ordered ScZr0.5Ti0.5In [P-3m1, trigonal] was studied in PBEsol+DMFT, where its maximum long-time d-shell magnetic moment in the paramagnetic phase equals 1.494 μB and its max. instantaneous d moment equals 2.064 μB.
Within PBEsol+DMFT, rhombohedral LaFeO3 [R-3c] is found to have a maximum long-time d-shell magnetic moment in the paramagnetic phase of 4.639 μB and a max. instantaneous d moment of 4.671 μB.
CoMnSrP2 [I-4m2, tetragonal] (keeping the SrMnIrP2 lattice) was studied in PBEsol+DMFT, where its maximum long-time d-shell magnetic moment in the paramagnetic phase equals 0.582 μB, its max. instantaneous d moment equals 2.063 μB and its m*/m_band equals 1.454.
Within PBEsol+DMFT, W5V3 [Im-3m, cubic] (keeping the Nb3W5 lattice) is found to have a maximum long-time d-shell magnetic moment in the paramagnetic phase of 0.111 μB, a max. instantaneous d moment of 1.810 μB and a m*/m_band of 1.108.
NiPtW [P4/nmm, tetragonal] was studied in PBEsol+DMFT, where its maximum long-time d-shell magnetic moment in the paramagnetic phase equals 0.348 μB, its max. instantaneous d moment equals 1.024 μB and its m*/m_band equals 1.929.
Nb4CN3 [Pmm2, orthorhombic] was studied in PBEsol+DMFT, where its maximum long-time d-shell magnetic moment in the paramagnetic phase equals 0.105 μB, its max. instantaneous d moment equals 1.605 μB and its m*/m_band equals 1.085.
Within PBEsol+DMFT, TiLi [P4/nmm] is found to have a maximum long-time d-shell magnetic moment in the paramagnetic phase of 0.135 μB, a max. instantaneous d moment of 1.692 μB and a m*/m_band of 1.134.
MoTiSSe3 [P3m1, trigonal] (+0.8% (0001) biaxial strain) was studied in PBEsol+DMFT, where its maximum long-time d-shell magnetic moment in the paramagnetic phase equals 0.061 μB, its max. instantaneous d moment equals 1.768 μB and its m*/m_band equals 1.111.
Within PBEsol+DMFT, MgNb2B6 [P6/mmm] is found to have a maximum long-time d-shell magnetic moment in the paramagnetic phase of 0.098 μB, a max. instantaneous d moment of 1.676 μB and a m*/m_band of 1.052.
NbTaHfC3 [Imm2, orthorhombic] was studied in PBEsol+DMFT, where its maximum long-time d-shell magnetic moment in the paramagnetic phase equals 0.000 μB, its max. instantaneous d moment equals 1.653 μB and its m*/m_band equals 1.026.
Within PBEsol+DMFT, Ga2Mo2C [P63/mmc, hexagonal] is found to have a maximum long-time d-shell magnetic moment in the paramagnetic phase of 0.107 μB, a max. instantaneous d moment of 1.739 μB and a m*/m_band of 1.089.
AlRhBr6 [C2, monoclinic] was studied in PBEsol+DMFT, where its maximum long-time d-shell magnetic moment in the paramagnetic phase equals 0.000 μB and its max. instantaneous d moment equals 1.125 μB.
Rh2CuAl3 [Cmmm] was studied in PBEsol+DMFT, where its maximum long-time d-shell magnetic moment in the paramagnetic phase equals 0.054 μB, its max. instantaneous d moment equals 1.100 μB and its m*/m_band equals 1.055.
delafossite CoPdO2 was studied in PBEsol+DMFT, where its maximum long-time d-shell magnetic moment in the paramagnetic phase equals 0.038 μB, its max. instantaneous d moment equals 1.029 μB and its m*/m_band equals 1.217.
VTaSe5 [P-1, triclinic] was studied in PBEsol+DMFT, where its maximum long-time d-shell magnetic moment in the paramagnetic phase equals 0.879 μB, its max. instantaneous d moment equals 2.037 μB and its m*/m_band equals 1.644.
Within PBEsol+DMFT, Bi2Mn2Sr [P-3m1, trigonal] (keeping the CaMn2Bi2 lattice) is found to have a maximum long-time d-shell magnetic moment in the paramagnetic phase of 3.978 μB and a max. instantaneous d moment of 4.048 μB.